Simulation summary

O5 Se1 Sn1 (C2/c)
functional: HSE06+BSE
E$_b$ (lowest direct exciton): 0.716 eV
reflectance at 589 nm: 9.470 %
index of refraction at 589 nm: 1.889

Al2 Ga5 N8 Sc1 (Cm), neutral N vacancy (VN) (site 4 of 8), supercell size: 32 atoms
functional: DFT-LDA
theoretical widest band gap in the vicinity of the Fermi level: 1.637 eV
theoretical E$_{LUMO}$ − E$_{HOMO}$: 0.000 eV

SrSbAsO6 (P312), (11-20) surface, 7.7 Å film
functional: PBEsol+D3(BJ)
ionization potential (IP): 7.06 eV

Ag2 Co1 Cu2 (I4/mmm)
functional: DFT (PBEsol)
atomic volume: 13.3 Å^3/atom